Calculated properties

Task: estimate the RPBE//r2SCAN+rVV10 result for the reaction HBr(g) → HBr(surface, split or whole) on α-Al2O3(1-102) (initially bare) at a coverage of 6.6 HBr/nm² (1.22 nm² cell) (remark: not checked against measurements; a rebuilt layer, which a real surface needn't reach).
Answer: integral reaction energy at this coverage, averaged from zero coverage -0.99 eV and avg. reaction energy, initial coverage 4.1 nm⁻², final coverage as stated -0.41 eV

Task: estimate the HISS result for oxygen interstitial close to the amorphous HfO2/amorphous Al2O3 interface (1.9 Å into the amorphous Al2O3 from interface 1, bonded to 1 Al + 2 Hf at charge +2, bonded to 2 Al + 1 Hf at charge -2, Fermi level at the VBM of amorphous HfO2, against O2 molecules) (remark: one site in one model; the defect moves or rebonds away from this site; its depth differs with its charge; not checked against measurements).
Answer: E_f (q = -1) 3.91 eV

Task: estimate the DFT (r2SCAN) result for an O vacancy near the interface of monoclinic HfO2 with its (001) face on amorphous SiO2 (0.8 Å into the monoclinic HfO2 from interface 2, at a site bonded to 2 Hf, Fermi level at the VBM of monoclinic HfO2, against O2 molecules) (remark: one site in one model; a lower state of another sort isn't counted; not checked against measurements).
Answer: E_f (q = +2) 0.34 eV

Q: What does rev-vdW-DF2 give for Mo(C6H6) adsorbed on Mo(321) precovered with 16.2 O per nm² (1.11 nm² cell) (remark: an adsorbed state may be short-lived)?
A: The nearest-neighbour distance from adsorbate Mo to surface Mo is 2.73 Å, the longest intra-adsorbate Mo-C bond length is 2.35 Å and the max. C-C bond length (adsorbate) is 1.45 Å.

Q: What does DFT (r2SCAN) give for Mg_Sc–N_O in bixbyite O3Sc2 (charge +3, C1 symmetry, local vibrational mode: the 2nd highest of 2, an asymmetric O-N-O stretch) (remark: its lab check passed, but had no case like this)?
A: The Δω_harm (¹⁴N → ¹⁵N at the defect N) is -17.6 cm-1 and the Δω_harm (¹⁶O → ¹⁸O at an O site 1.39 Å from the defect N) is -15.0 cm-1.

Task: estimate the HSE06-D3(BJ)//r2SCAN+rVV10 with a ωB97M-V cluster correction result for the etch step (*Ge)GeF3 + Br(g) → *Ge• + GeBrF3(g) (Br• breaking the last Ge-Ge back bond; once the site has reacted with 2 F2) on Ge(100)(2×1)-F, one F atop each dimer atom (1.28 nm² cell) (remark: r2SCAN+rVV10 missed its lab check on barriers; a barrierless path may exist; any barrier to the etchant's arrival is left out; other bonds change too; semilocal DFT tends to lower or remove radicals' barriers; the saddle covers only a later part of the step).
Answer: overall barrier including desorption (largest rise from any state to a later one) 0.67 eV

Q: What does DFT-LDA give for polar orthorhombic (Pca21) HfO2 with Nd on 6.25% of the cation sites and compensating vacancies on 1.56% of the O sites ((001) film at 0% biaxial strain, one quasi-random Hf30Nd2O63 cell) (remark: not checked against measurements; 4f levels left out)?
A: The calculated Eg (counting any defect levels) is 3.37 eV.

Q: What does rev-vdW-DF2 give for the surface reaction CH3CH2I_ads → CH2CH2I_ads + H_ads on Ru(0001) with 2.9 × 10¹⁴ cm⁻² of preadsorbed PF3 (1.02 nm² cell) (remark: this method missed its lab check on clean surfaces' barriers; an adsorbed state may be short-lived)?
A: The Ea,rev (from separately adsorbed products) is 0.99 eV.

Q: What does harmonic transition-state theory on RPBE//rev-vdW-DF2 give for H loss from cyclo[CCH2CH2CHCHCH2CHCH]* to the surface, giving cyclo[CCH2CH2CHCCH2CHCH]* + H*, on Rh(100)?
A: The log10 of the forward rate coefficient in s⁻¹ at 200 °C is 10.3, the log10 of the forward rate coefficient in s⁻¹ at 300 °C is 10.8, the log10 of the forward rate coefficient in s⁻¹ at 400 °C is 11.2 and the log₁₀(k_−1/s⁻¹), reverse step, per site with θ = 1 for each reacting adsorbate, T = 300 °C is 8.3.

Q: What does binary-encounter-Bethe (BEB) theory on G0W0 levels//ωB97X-D3(BJ) give for gaseous SFBr (name: bromofluorosulfur) (remark: not checked against measurements)?
A: The electron energy at the ionization cross section maximum is 74 eV.

Q: What does DFT-LDA give for polar orthorhombic (Pca21) HfO2 with Al on 6.25% of the cation sites and Mo on 3.12% of the cation sites (stress-free, one quasi-random Hf29Al2MoO64 cell, single domain, axis 1 the long one and 3 along the polarization as counted from fluorite) (remark: not checked against measurements)?
A: The elastic stiffness coefficient c44 (Voigt notation) is 89 GPa, the elastic stiffness coefficient c55 (Voigt notation) is 88 GPa and the elastic stiffness coefficient c66 (Voigt notation) is 127 GPa.

Task: estimate the r2SCAN-D4//ωB97X-D3(BJ) result for the gas-phase ligand exchange Ti(CH3)3I + Al(CH3)3 → Ti(CH3)4 + Al(CH3)2I (remark: not checked against measurements).
Answer: enthalpy of reaction at 298 K 30.6 kJ mol⁻¹

Q: What does DFT (r2SCAN) give for an ordered alloy formed by replacing 1 out of every 16 Cu atoms with Sb in Cu [Fm-3m] (neutral Cu15Sb cell of symmetry Im-3m, in tension along [110], other stresses relaxed)?
A: The relative change in volume ΔV/V0 under 8.8% tensile strain is 1.2 % and the relative change in volume ΔV/V0 under 10% tensile strain is 1.1 %.

Task: estimate the DFT (r2SCAN) result for a Ga atom (bonded to 5 O; 3.46 Å from the defect) at an O vacancy holding one H (charge -1; as H on metal; the missing O was bonded to 2 In and 2 Ga; nearest metals In at 1.9 Å, Ga at 1.9 Å, Ga at 2.1 Å, In at 2.6 Å and Ga at 3.5 Å) in amorphous In-Ga-O with In:Ga = 2:1 (remark: not checked against measurements; a learned potential made the glass; metals trap two of the electrons, and in HSE06 such forms are almost never as stable as charge +1; without the cell's charged background, about 0.2 eV higher per unit of positive charge; with the core hole its sign may differ).
Answer: Ga 1s BE shift (initial state only) vs. mean Ga BE of the defect-free film -0.16 eV and defect-induced initial-state shift in the Ga 1s binding energy of the same atom -0.08 eV

Q: What does r2SCAN molecular dynamics give for a PKA on the Al sublattice of AlF3 (α-AlF3 structure, bonded to 6 F, 176-atom cell at 0 K, kicked along [0.3 0.7 -1 0.59], 9° from pointing at a bonded neighbour, on a line that passes 0.3 Å from the F atom 1.8 Å ahead, one trajectory after a recoil of 67.5 eV)?
A: The excess potential energy over the defect-free crystal at t = 3.59 fs is 18.23 eV, the excess potential energy over the defect-free crystal at t = 5.23 fs is 28.66 eV, the excess potential energy over the defect-free crystal at t = 7.05 fs is 14.89 eV, the excess potential energy over the defect-free crystal at t = 10.76 fs is 22.55 eV, the excess potential energy over the defect-free crystal at t = 15.86 fs is 24.74 eV and the excess potential energy over the defect-free crystal at t = 24.25 fs is 27.87 eV.

Task: estimate the HSE06-D3(BJ) on r2SCAN+rVV10 geometries result for a parallel WSi2N4 bilayer in the intermediate stacking midway from AbBcBbA BcCaCcB to AbBcBbA CaAbAaC (at -4% biaxial strain, sites lettered from the bottom, anions in capitals) (remark: not checked against measurements; sensitive to the layer spacing, which this method didn't relax).
Answer: energy referenced to the AbBcBbA BcCaCcB stacking configuration 14.14 meV per unit cell

Q: What does HISS give for a Si dangling bond (backed by two Si and one Ge, a centre of the Pb family) near the interface of SiO2/Si0.75Ge0.25(001) strained to Si (0.9 Å into the Si0.75Ge0.25 from interface 1, total charge 0, reaction: Si-H + H2S → Si-SH + H2) (remark: one path at one site in one model; the reactants have a lower arrangement; the products have a lower arrangement; not checked against measurements)?
A: The reaction energy, ΔE is 0.10 eV.

Task: estimate the PBEsol on r2SCAN geometries result for In substituted at the Ta position in non-crystalline Cu50Ta50 (mean over sites) (remark: not checked against measurements; a learned potential made the glass; only 2 sites gave a value).
Answer: ΔE_sub, reference: bulk In, bulk Ta 0.46 eV

Q: What does DFT (r2SCAN) give for a Zn atom (bonded to 4 O; 3.73 Å from the defect) at interstitial H (charge -1; as a hydroxyl; nearest metals Zn at 2.3 Å, Zn at 2.5 Å, Zn at 2.5 Å, Zn at 2.6 Å and Ga at 2.9 Å) in amorphous In-Ga-Zn oxide (In:Ga:Zn = 1:1:4) (remark: such values missed their lab check; a learned potential made the glass; it may ionize in a larger cell; metals trap two of the electrons, and in HSE06 such forms are almost never as stable as charge +1; includes a lasting rearrangement of the glass)?
A: The C_Q(⁶⁷Zn) is 31.8 MHz and the asymmetry ηQ of the quadrupole coupling tensor is 0.82.

Task: estimate the DFT (r2SCAN) result for an In atom (neighbours O at 2.06, 2.07, 2.09 and 2.09 Å; H at 1.86 Å; nearest metal Ga at 3.21 Å; 1.86 Å from the defect) at interstitial H (charge -1; as H on metal; nearest metals In at 1.9 Å, In at 2.0 Å, Ga at 2.7 Å, In at 3.1 Å and Zn at 3.2 Å) in amorphous In-Ga-Zn oxide (In:Ga:Zn = 2:3:1) (remark: not checked against measurements; a learned potential made the glass; usually not the lowest form at this charge; includes a lasting rearrangement of the glass; without the cell's charged background, about 0.2 eV higher per unit of positive charge; with the core hole its sign may differ).
Answer: In 1s BE shift (initial state only) vs. mean In BE of the defect-free film -0.33 eV and defect-induced initial-state shift in the In 1s binding energy of the same atom -0.25 eV

Q: What does transition-state theory on r2SCAN+rVV10 give for the reaction Si-O + H2 → Si-H + H-O of one molecule with one Si-O bond in SiO2 (amorphous, densified) (at one 1.65 Å bond picked for a low product, with the attacked Si bonded to 4 O, and the leaving O to 2 Si at an angle of 124° to the bond) (remark: not checked against measurements; the glass is a bond-switching model; no tunnelling or back reaction)?
A: The log10 of the attempt frequency in s⁻¹ at 25 °C, including the zero-point energy factor is 12.3, the log₁₀ k (k in s⁻¹, from the reactant complex, 400 °C) is -2.7, the log₁₀ k_eff (effective rate per bond in s⁻¹, equilibrium with 1 bar gas, 400 °C) is -10.1, the log10 of the attempt frequency in s⁻¹ at 400 °C, including the zero-point energy factor is 12.0, the log₁₀ k (k in s⁻¹, from the reactant complex, 900 °C) is 3.4 and the log₁₀ k_eff (effective rate per bond in s⁻¹, equilibrium with 1 bar gas, 900 °C) is -3.0.

Task: estimate the PBEsol ΔSCF on r2SCAN+rVV10 geometries result for a C atom (bonded to N and 3 C; one of 2 alike) of intact adsorbed W(NtBu)2(NMe2)2 on clean (100)-oriented MgO surface (coverage 0.57 per nm²) (remark: its lab check passed, but had no case like this).
Answer: C 1s BE (vs. E_vac of the adsorbate-free surface, one-point calibration to experiment) 290.82 eV

Q: What does r2SCAN on HSE06 geometries give for Si on Zr's site next to Y on Zr's site in monoclinic ZrO2 [P21/c] (charge 0, spin 1/2, about C1 symmetry, nucleus: Y with 7 O at 2.14 to 2.39 Å, part of the defect, 4.01 Å from the atom with the most spin) (remark: a lower, rearranged state exists; the isotropic part lacks core polarization)?
A: The ⁸⁹Y Fermi contact coupling a_iso is 0.25 MHz and the anisotropic ⁸⁹Y hyperfine parameter b (A∥ = a + 2b) is -0.03 MHz.

Task: estimate the optB86b-vdW on r2SCAN geometries result for a Hf_Pt center in cubic Al2Pt [Fm-3m] (remark: not checked against measurements).
Answer: Hf impurity formation energy, referenced to bulk Hf and bulk Pt 4.59 eV